First-principles data

r2SCAN+U predicts that CoO2Zn (R3m, No. 160) has a heat of formation of -1.5 eV/atom.